DFT results

Compound	Space group	Case	Theory	Bader charge on Ar [e]	Volume of the Ar atom's Bader basin [Å3]
trinickel silicide	Pm-3m	argon interstitial, another low site, Ar takes a site of Si and pushes that atom out, Ar next to 11 Ni and 2 Si, host Si/Ni displaced off the lattice sites, 0.51 Å from the nearest ideal Si site	DFT (r2SCAN)	-0.23	12.8